Computed values

W (Im3̄m), randomly distributed substitutional Ta on W sites, 6.0 per 100 lattice sites; PBEsol; typical nearest-neighbour Ta–Ta separation 3.24 Å; typical dNN(Ta→W) 2.73 Å; typical nearest-neighbour W–W separation 2.71 Å